Computed values

Compound, Case, Functional, Remark, Result
"hydroxylated monoclinic ZrO2(001), with 7.5 bridging OH per nm²", "surface Zr atom (bonded to 6 O, and to N of the adsorbate; 1.0 Å below the adsorbate-free surface's top heavy atom) beside the adsorbed product of the step O-H* + Hf(NMe2)4 → O-Hf(NMe2)3* + HNMe2, coverage 0.93 per nm²", r²SCAN ΔSCF on r²SCAN+rVV10 geometries, "its lab check passed, but had no case like this; its calibration, in a metal, may not carry over; the product may have lower forms; less sure for a transition metal in a compound", "EB(Zr 3d5/2) (adsorbate-free surface E_vac = 0, calibrated to one experimental line) 186.47 eV"
"Al-O bond cleavage in Al(OH)2(H2O)-OAl(OH)2(H2O) by (COOH)2(aq), with Al(OH)2(H2O)-OAl(OH)2(H2O) as a model cluster for Al2O3", "3 added explicit waters, c(etchant) = 1 mol/L, via initial addition of the new group to the metal", ωB97M-V/C-PCM//B3LYP-D4, "this method missed its lab check; includes the metal's uptake of water; the metal may hold too few waters; forms with a further bridge, which can be much lower, were left out", "relative Gibbs energy of the post-reaction complex (25 °C, separated reactants as zero) -99.2 kJ mol⁻¹"